formula & space group & functional & bulk modulus B [GPa] \\
\hline
ordered ScZr0.75Ti0.25Co2 & Pm-3m, cubic & PBEsol & 145 \\